Computed values

With r²SCAN, we obtain for Ba3SrNb2O9 in P-3m1 (+3% uniaxial strain along [11-20], other dimensions held) an energy relative to the unstrained cell of 8.391 meV/atom and a uniaxial stress, positive in tension of 5.523 GPa.
Calculations on wurtzite InN in P63mc (+1.5% uniaxial strain along [1-100]) with r²SCAN yield an energy relative to the unstrained cell of 1.645 meV/atom and a uniaxial stress, positive in tension of 2.400 GPa.
Calculations on ordered Cs₀.₅K₀.₅BeBr₃ in Cm, monoclinic (+1.5% biaxial (100) strain at constant perpendicular cell length) with mBEEF yield an energy relative to the unstrained cell of 1.271 meV/atom and a mean in-plane stress, positive in tension of 0.500 GPa.
Calculations on rock-salt CaO (-1.5% axial strain in the [110] direction) with r²SCAN yield an energy relative to the unstrained cell of 2.101 meV/atom and a uniaxial stress, positive in tension of -3.030 GPa.
With DFT-LDA, we obtain for rock-salt CrC (biaxial ε_∥ = -0.8%, (110) plane) (remark: doubtful) an energy relative to the unstrained cell of 2.101 meV/atom and a mean in-plane stress, positive in tension of -5.119 GPa.
Calculations on Cs5AgCl4 in I4/mmm (+0.8% uniaxial strain along [001]) with PET-MAD-S 1.6 (machine-learned potential) yield an energy relative to the unstrained cell of 0.261 meV/atom and a uniaxial stress, positive in tension of 0.226 GPa.
With optB88-vdW, we obtain for rutile GeO₂ (biaxial ε_∥ = -1.5%, (110) plane) an energy relative to the unstrained cell of 8.150 meV/atom and a mean in-plane stress, positive in tension of -9.082 GPa.
Calculations on Pb5CdS5Se in P3m1 (+2% uniaxial strain along [0001], other dimensions held) with DFT-LDA yield an energy relative to the unstrained cell of 2.788 meV/atom and a uniaxial stress, positive in tension of 1.815 GPa.
Calculations on MoN2 in P63/mmc (-1.2% uniaxial strain along [11-20]) with r2SCAN+rVV10 yield an energy relative to the unstrained cell of 2.157 meV/atom and a uniaxial stress, positive in tension of -5.852 GPa.
Calculations on wurtzite-derived ZnSiN₂ (biaxial ε_∥ = -0.5%, (001) plane) with r²SCAN yield an energy relative to the unstrained cell of 0.778 meV/atom and a mean in-plane stress, positive in tension of -2.449 GPa.
Calculations on WMo2Cr in F-43m (-0.75% biaxial strain in the (001) plane) with LAK yield an energy relative to the unstrained cell of 3.112 meV/atom and a mean in-plane stress, positive in tension of -4.318 GPa.
With DFT-LDA, we obtain for Na₂LiInBr₂Cl₄ in P1, triclinic (-1.6% axial strain in the [100] direction) an energy relative to the unstrained cell of 0.653 meV/atom and a uniaxial stress, positive in tension of -0.538 GPa.
With GFN1-xTB (tight binding), we obtain for SnSi₅C₆ in P3m1, trigonal (-2.4% biaxial (0001) strain at constant perpendicular cell length) an energy relative to the unstrained cell of 23.25 meV/atom and a mean in-plane stress, positive in tension of -14.11 GPa.
Calculations on Al₃PSb₂ in P3m1, trigonal (+1.6% axial strain in the [0001] direction) with PET-OMAD-S (machine-learned potential) yield an energy relative to the unstrained cell of 2.020 meV/atom and a uniaxial stress, positive in tension of 1.563 GPa.
Calculations on SiGe in P-6m2 (+1% biaxial strain in the (0001) plane, other dimensions held) with r²SCAN yield an energy relative to the unstrained cell of 2.729 meV/atom and a mean in-plane stress, positive in tension of 2.152 GPa.
Calculations on B₂NP in Pmc2₁, orthorhombic (-3.6% biaxial (100) strain at constant perpendicular cell length) with GGA-PBEsol yield an energy relative to the unstrained cell of 49.83 meV/atom and a mean in-plane stress, positive in tension of -27.64 GPa.
Calculations on AgCuIn₂Te₄ in I4̄2m, tetragonal (biaxial ε_∥ = -1%, (001) plane) with N12 yield an energy relative to the unstrained cell of 1.140 meV/atom and a mean in-plane stress, positive in tension of -0.515 GPa.
With r²SCAN, we obtain for TiNiGe in Pnma, orthorhombic (+2% axial strain in the [010] direction) an energy relative to the unstrained cell of 3.141 meV/atom and a uniaxial stress, positive in tension of 3.697 GPa.
Calculations on Sn5S2Te3 in Cm (-2% biaxial strain in the (001) plane) with GGA-PBEsol yield an energy relative to the unstrained cell of 5.246 meV/atom and a mean in-plane stress, positive in tension of -1.532 GPa.
Calculations on ordered Mg₀.₄Cd₀.₆S₀.₈Se₀.₂ in R3m, rhombohedral (+1.5% biaxial (101̄0) strain at constant perpendicular cell length) with MACE-MPA-0 (machine-learned potential) yield an energy relative to the unstrained cell of 3.986 meV/atom and a mean in-plane stress, positive in tension of 1.602 GPa.
With r²SCAN, we obtain for SnSSe in I4₁md, tetragonal (+1% axial strain in the [110] direction) an energy relative to the unstrained cell of 0.377 meV/atom and a uniaxial stress, positive in tension of 0.478 GPa.
With r²SCAN, we obtain for ordered Ga₀.₂₅Al₀.₇₅N in R3m, rhombohedral (biaxial ε_∥ = -2%, (0001) plane) an energy relative to the unstrained cell of 14.56 meV/atom and a mean in-plane stress, positive in tension of -11.00 GPa.
Calculations on ordered In₀.₆Ga₀.₄P₀.₈Sb₀.₂ in Cm, monoclinic (+0.75% shear deformation between [100] and [010]) with MACE-MPA-0 (machine-learned potential) yield an energy relative to the unstrained cell of 0.108 meV/atom and a shear stress of 0.178 GPa.
With rev-vdW-DF2, we obtain for ordered Ga₀.₅Al₀.₅Se₀.₅S₀.₅ in P3m1, trigonal (biaxial ε_∥ = -3%, (0001) plane) an energy relative to the unstrained cell of 16.99 meV/atom and a mean in-plane stress, positive in tension of -3.952 GPa.